DFT results

*TiH(NH2)Cl → *TiH(NH2) + *Cl on the N/Ti-terminated TiN(100) facet by optB88-vdW//rev-vdW-DF2 (remark: the same calculation in rev-vdW-DF2 missed its lab check) → activation energy from the adsorbed reactant 1.22 eV
reaction AuCl(PF3)(g) + e⁻ → Au(PF3)⁺(g) + Cl(g) + 2e⁻ by r²SCAN-D4//ωB97X-D3(BJ) (remark: not checked against measurements) → thermochemical threshold at 0 K 11.94 eV
MoBr4 adsorbed on Mo(321) by rev-vdW-DF2 (remark: this method missed its lab check on binding energies) → adsorption free energy in the harmonic approximation at 200 °C and 10 Pa -5.15 eV, adsorption free energy in the harmonic approximation at 300 °C and 10 Pa -4.86 eV, adsorption free energy in the harmonic approximation at 400 °C and 10 Pa -4.58 eV
wet-chemical oxidation of the Si-H bond in SiHF2-H with aqueous PAA (peracetic acid), 1 M etchant, +3 explicit H2O, multi-step oxidation by ωB97M-V/C-PCM//B3LYP-D4 (remark: this method missed its lab check) → overall free-energy barrier ΔG‡ (25 °C, largest climb from the reactants or any earlier minimum) 88.8 kJ/mol, log10 of the reaction rate per bond in 1/s from the Eyring equation at 25 °C with 1 M etchant -2.8
aqueous conversion of [WO2(C6H6O7)(OH)]⁻ (octahedral, singlet, ligand bound by 1 alcohol O and 2 carboxyl O, protonated at carboxyl O ×2) to [WO(C6H5O7)(OH)2]⁻ (octahedral, singlet, ligand bound by 1 alcohol O and 2 carboxyl O, protonated at carboxyl O), balanced by liquid water; ligand, in any protonation state: citrate by ωB97M-V/SMD//B3LYP-D4 with 12 explicit outer waters and a learned potential's vibrations (remark: not checked against measurements; unsure by about 10 kJ/mol) → standard Gibbs energy change at 25 °C 2.0 kJ/mol
hydroxylated m-ZrO2(-111) surface (4.5 bridging OH/nm²), reaction [C4H10O3P]H* + HfCl4 → [C4H10O3P]HfCl3* + HCl at a full inhibitor layer of butylphosphonic acid (bound by BuPO3H2 + OH* → PC4H10O3* + H2O; 4.5 per nm²), less one molecule per cell,, simulation cell cross-section 1.33 nm² by r²SCAN+rVV10 (remark: an unconfirmed saddle; the reference layer relaxed to a lower form) → H–Cl distance between the reacting atoms in the transition state 1.43 angstrom, Hf–O distance between the reacting atoms in the transition state 2.09 angstrom, O–H distance between the reacting atoms in the transition state 1.40 angstrom, Hf–Cl distance between the reacting atoms in the transition state 2.61 angstrom
Si(OEt)4 adsorbed on amorphous Al2O3 with 7.2 F per nm², adsorbed without dissociation, 0.45/nm² by r²SCAN+rVV10 (remark: not checked against measurements; one small patch, and a learned potential made the glass; the surface is metastable, as it has a lower form) → adsorption energy E_ads (negative = exothermic) -2.25 eV
polar orthorhombic HfO2 doped with 3.12% Ca (cation-site basis) with both compensating (1.56%) and uncompensated (1.56%) vacancies on the O sites, fully relaxed at zero stress, one Hf31CaO62 special quasirandom structure, uniform switching path that exchanges the polar and spacer layers by LDA (remark: not checked against measurements) → ferroelectric switching energy barrier 66.4 meV per formula unit, ΔE between final and initial polarization states, E_final − E_initial, with dopants kept on their original sites 19.5 meV per formula unit, spontaneous polarization P_s (half the switched charge along c) 56.0 μC/cm2
4H-SiC in P63mc, vacancy of C next to a vacancy of C, 4H polytype, charge +1, spin 1/2, on the hexagonal site of C and the quasi-cubic site of C, about Cs symmetry, nucleus: Si with 4 C at 1.88 to 1.92 Å, 3.09 Å from the atom with the most spin, mean of 2 alike by HSE06 (remark: the isotropic part lacks core polarization) → weakest principal silicon-29 hyperfine coupling -6.67 MHz, ²⁹Si principal hyperfine coupling constant (intermediate in magnitude) -6.72 MHz, largest-magnitude principal value of the ²⁹Si hyperfine tensor -9.66 MHz
single Al atom on suspended monolayer h-BN with a B monovacancy, 4% biaxial tension applied by r²SCAN+rVV10 (remark: this method missed its lab check) → binding strength at the deepest site, measured from the isolated atom (positive if bound) 11.91 eV, E_f at the lowest-energy site (μ_Al = bulk Al) -8.18 eV, most favorable site energy, adatom on the perfect sheet as reference -11.52 eV
fluorite CaF2, calcium-site sodium by HSE06 (remark: a lower state may be missing; the host's gap may be too narrow; not checked against measurements) → transition level ε(1+/0) measured from the VBM 0.61 eV, transition level ε(1+/0) measured down from the CBM 8.83 eV, transition level ε(0/1-) measured from the VBM 1.24 eV, transition level ε(0/1-) measured down from the CBM 8.20 eV
a-InGaZnO4 (6.9 OH/nm²), F atom (bonded to B; one of 2 alike) of intact adsorbed BF3, surface coverage 0.86 nm⁻² by r²SCAN+rVV10 (remark: one small patch, and a learned potential made the glass; the surface is metastable, as it has a lower form; partly dissociated, with a bond stretched by over 18%; a bond of the surface opens) → r(F-B) 1.37 angstrom, vertical position with respect to the top non-H surface atom prior to adsorption 1.5 angstrom
β-Si3N4 in P63/m, interstitial Fe, charge +1, spin 3/2, about S6 symmetry, nucleus: Si with 4 N at 1.72 to 1.76 Å, 3.47 Å from the atom with the most spin, mean of 6 alike by DD-PBE0 on HSE06 geometries (remark: the isotropic part lacks core polarization) → Fermi-contact hyperfine coupling a for silicon-29 0.89 MHz, anisotropic part b of the silicon-29 hyperfine interaction (where A∥ = a + 2b) -0.35 MHz
a-InGaZnO (In:Ga:Zn = 1:4:1), O atom (neighbours Ga at 1.95 Å (which has 3 O), Ga at 1.96 Å (4 O), In at 2.20 Å (5 O), Zn at 2.20 Å (5 O); 2.54 Å from the defect) at an O vacancy (charge +1; the missing O was bonded to 1 In, 2 Ga and 1 Zn; nearest metals Ga at 1.7 Å, Zn at 2.0 Å, Ga at 2.3 Å, In at 2.4 Å and Ga at 3.5 Å) by r2SCAN (remark: a learned potential made the glass; this form is never the stable one in HSE06) → s-channel spin population in the atom's projector augmented-wave sphere 0.006 electrons, p component of the local spin magnetization in the PAW sphere 0.057 electrons
α-AlF3(01-12) at its fivefold site, ligand transfer F* + BCl3 → Cl* + BFCl2, which hands Cl to a top Al atom (originally bonded to 5 F), 1.92 nm² cell by r²SCAN+rVV10 → change in zero-point energy on adsorption, before reaction 0.03 eV
ZrO2:(Sc,F) in the polar Pca2₁ phase, 12.5% cation-site Sc and 6.25% anion-site F, fully relaxed, single Zr28Sc4O60F4 SQS by r²SCAN+rVV10 (remark: not checked against measurements) → a-axis lattice constant 5.262 angstrom, cell length b 5.055 angstrom, lattice parameter c 5.091 angstrom
clean (0001) surface of ruthenium, inhibitor layer of benzaldehyde (bound by benzaldehyde → C7H5O* + ½ H2), simulation cell cross-section 1.57 nm² by rev-vdW-DF2//r²SCAN+rVV10 (remark: r2SCAN+rVV10 missed its lab check on layers' densities and losses) → incremental reaction energy per molecule from 0 to 0.6 molecules per nm² -2.87 eV, incremental reaction energy per molecule from 0.6 to 1.3 molecules per nm² -2.84 eV, incremental reaction energy per molecule from 1.3 to 1.9 molecules per nm² -2.81 eV, incremental reaction energy per molecule from 1.9 to 2.5 molecules per nm² -1.20 eV, incremental reaction energy per molecule from 2.5 to 3.2 molecules per nm² 0.05 eV
gaseous IrCp(PMe3), name: (cyclopentadienyl)(trimethylphosphine)iridium by ωB97M-V without VV10//ωB97X-D3(BJ) → permanent dipole moment 2.66 D
Hf(0001) substrate with a pseudomorphic Pt coating by PBEsol (remark: the same calculation in r2SCAN+rVV10 missed its lab check on wetting; the program warned about an electronic state) → binding energy per atom of the first monolayer relative to free atoms (positive = bound) 7.61 eV
adsorbed NbCl4 on Si-terminated NbSi2(10-12) by RPBE//rev-vdW-DF2 (remark: the same calculation in rev-vdW-DF2 missed its lab check on binding energies) → adsorption free energy in the harmonic approximation at 200 °C and 10 Pa 0.24 eV, adsorption free energy in the harmonic approximation at 300 °C and 10 Pa 0.53 eV, adsorption free energy in the harmonic approximation at 400 °C and 10 Pa 0.82 eV
zinc-blende Si0.5Ge0.5, silicon-site yttrium, ordered alloy, total magnetic moment 1 μB for q = 0 and 0 μB for q = -1 by HISS + one-dimensional multiphonon theory with HSE06 coupling (remark: from an extrapolated curve; near or past the s-wave limit, so it only shows fast capture; such values missed their lab check badly, and real capture can be far faster) → direct multiphonon hole capture cross-section at room temperature, charge state -1 6.5e-17 cm²
O vacancy in a stack of amorphous HfO2 and amorphous SiO2 between TiN(001) electrodes with 1.7 more O per nm², 2.0 Å from the electrode's outer plane at interface 2 (with the amorphous SiO2), at a site bonded to 1 Si + 1 Ti, 8.6×10¹³ per cm² by PBEsol (remark: one site in one model; not checked against measurements) → E^f at E_F of the metal electrode, vs. O2 molecules 5.37 eV, ΔE(O at this site → O interstitial inside the metal electrode), negative if downhill 6.92 eV, O scavenging energy with this site's O substituting at an already empty N site in the electrode (negative = energy gain) 1.12 eV, energy to move O from this site to the nearer interface (negative if favorable) 3.18 eV
low quartz (SiO2), silicon-site phosphorus, M_tot = 1 μ_B at q = 0, M_tot = 0 μ_B at q = -1, metastable state at q = 0 by HISS (remark: one charge is never the lowest (negative U); one vibration describes it poorly; such barriers missed their lab check, and real ones can be far lower) → electron capture barrier E_b (classical, CCD, initial charge state q = 0) 0.01 eV, Marcus electron-capture barrier, q = 0 0.01 eV, Marcus barrier for hole capture in charge state -1 0.69 eV
amorphous-phase Ga2O3, O atom (bonded to 3 Ga; 3.22 Å from the defect) at an O vacancy holding one H (charge -1; as H on metal; the missing O was bonded to 3 Ga; nearest metals Ga at 1.3 Å, Ga at 1.8 Å, Ga at 2.5 Å, Ga at 3.0 Å and Ga at 3.1 Å) by r2SCAN (remark: not checked against measurements; a learned potential made the glass; metals trap two of the electrons, and in HSE06 such forms are almost never as stable as charge +1; without the cell's charged background, about 0.2 eV higher per unit of positive charge; with the core hole its sign may differ) → initial-state ΔBE(O 1s) vs. the O mean in the defect-free film 0.34 eV, change in the atom's initial-state O 1s binding energy on introducing the defect -0.38 eV